Within r2SCAN+rVV10, monoclinic FeNb3Se10 (space group Pm) is found to have an interlayer sliding barrier of 3.19 meV/Å^2 and an interlayer slip barrier (harder-to-shear interface if there are two) of 3.19 meV/Å^2.
monoclinic BiSb3S6 (space group P21/m) was studied in DD-r2SCANH with spin-orbit coupling, where its minimum direct energy gap less the fundamental gap with the dielectric-dependent hybrid DD-r²SCANH equals 0.10 eV.
When SrSnO3 (Pnma) is measured, the density is 6.56 g/cm³ (orthorhombic, powder, X-ray density). orthorhombic strontium tin oxide (space group Pnma) was studied in r2SCAN+rVV10, where its mass per unit volume equals 6.43 g/cc, its energy above the lowest-energy combination of other phases equals -53 meV/atom and its cohesive energy equals 5.36 eV atom⁻¹.
monoclinic Y2Bi2O7 (space group P21) was studied in HSE, where its calculated band-gap energy equals 2.36 eV.
orthorhombic FeCd11As24 (space group C222) was studied in a learned potential, harmonic, on a structure that the potential relaxed and DFT didn't, where its lowest Γ-point optical phonon frequency from a machine-learned potential (negative if imaginary) equals 35 cm^-1, its highest zone-centre mode wavenumber from an ML force field neglecting LO/TO splitting equals 269 cm^-1, its MLIP-predicted frequency of the softest cell-doubling mode (negative for an unstable mode) equals 18 cm^-1, its MLIP minimum phonon frequency ω_min (negative if imaginary, otherwise 0) equals 0 cm^-1, its phonon ω_max (MLIP) equals 269 cm^-1 and its average phonon frequency from a machine-learning interatomic potential equals 148 cm^-1.
Within r2SCAN+rVV10, orthorhombic CdIn2GeN4 (space group Pmn21) is found to have a V/N of 14.2 A^3/atom.
Within r2SCAN+rVV10, trigonal K2PtC2 (space group P-3m1) is found to have a shear modulus of 20 GPa and a Young's modulus of 53 GPa.
Within r²SCAN, orthorhombic Ra3SnO4 (space group Pmn21) is found to have a formation energy per atom of -2.29 eV atom⁻¹.
triclinic Cu8Ti15WO40 (space group P1) was studied in r²SCAN, where its mass per unit volume equals 4.98 g/cc, its energy above the lowest-energy combination of other phases equals 71 meV/atom, its cohesive energy equals 6.07 eV atom⁻¹ and its density of states at the Fermi energy equals 0.21 per eV per atom.
tetragonal Sr5Cu2O8 (space group I4/mmm) was studied in r2SCAN+U, where its bulk modulus B0 equals 106 GPa.
Within r2SCAN+rVV10, rhombohedral ZnMnTe2(01-15) surface (space group R3m) (remark: may be polar) is found to have a specific surface energy of 0.56 J/m².
Within HSE, Zr3TiO8 (space group P1) is found to have a calculated band-gap energy of 4.95 eV.
orthorhombic USn2(010) surface (space group Cmmm) was studied in r²SCAN, where its WF equals 3.71 eV.
Within r²SCAN, orthorhombic Cs2TiS3 (space group Cmcm) is found to have a formation energy per atom of -1.64 eV atom⁻¹.
Within r2SCANh, trigonal Sr8Pt7GeTe8O48 (space group P312) is found to have a calculated band-gap energy of 3.81 eV.
Within GGA-PBEsol, tetragonal pentamolybdenum trisilicide(110) surface (space group I4/mcm) is found to have a specific surface energy of 2.64 J/m².
In the lab, AsS (β, realgar) shows a formation enthalpy of -31 kJ/mol, or -0.161 eV/atom (298.15 K). AsS (space group Pbcn) was studied in r2SCAN+D4, where its formation energy per atom equals -0.14 eV atom⁻¹.
Within r2SCAN+rVV10, K6BeO4 (space group P63mc) is found to have a calculated band-gap energy of 1.75 eV.
cubic Ta3MnPt12 (space group Im-3m) was studied in r²SCAN, where its bulk modulus B0 equals 265 GPa.
Within r2SCAN+rVV10, monoclinic Tl2CO3 (thallous carbonate) (space group C2/m) is found to have a self-trapped hole level depth of 1.51 eV and a self-trapping energy EST of a hole of 0.51 eV.
Within r²SCAN, monoclinic YBi3Ta12O36(010) surface (space group Cm) (remark: may be polar) is found to have a specific surface energy of 1.48 J/m².
cubic RhIr7 (space group Fm-3m) was studied in r²SCAN, where its shear modulus equals 229 GPa and its Young's modulus equals 569 GPa.
tetragonal Cd4BeS5(132) surface (space group I-4) was studied in band alignment in G0W0 (on r2SCAN's bands), where its E_vac − E_VBM at the G0W0 level equals 7.34 eV and its EA (G0W0, most stable surface) equals 4.39 eV.
Within r²SCAN, tetragonal Rh4Pt5 (space group I4/mmm) (spin polarisation off) is found to have a V/N of 14.6 A^3/atom.
tetragonal Zr4SiTe2 (space group I4/mcm) was studied in r²SCAN, where its formation energy per atom equals -0.93 eV atom⁻¹.
rhombohedral ordered ThSb0.5P0.5 (space group R-3m) was studied in GGA-PBEsol, where its bulk modulus B0 equals 101 GPa.
orthorhombic TlSnBr2F(100) surface (space group Imm2) was studied in HSE06, as a correction to r2SCAN+rVV10, where its ionization energy I from DFT-HSE06 equals 6.30 eV and its electron affinity (EA) from the HSE06 hybrid functional equals 2.69 eV.
Within r2SCAN+rVV10, monoclinic Cu2InSe3(22-1) surface (space group Cc) is found to have a specific surface energy of 0.64 J/m².
C14 CeOs2 (space group P63/mmc) was studied in r²SCAN, where its shear modulus equals 27 GPa and its Young's modulus equals 77 GPa.
SrFeIrO6 (space group C2) was studied in r²SCAN, where its magnetic moment per atom equals 0.78 μB per atom.
Within r²SCAN, hexagonal ZrRuSi (space group P-62m) is found to have a magnetic moment per atom of 0.00 μB per atom.
Within r2SCAN (on a learned potential's structures, which DFT didn't relax again where its forces were small, with any size correction from that potential's own relaxations), Ni2GeO4 (space group Fd-3m) (ion: Li, by: interstitial, directions: 1) is found to have a lowest energy barrier for long-range migration of interstitial Li of 0.3 eV.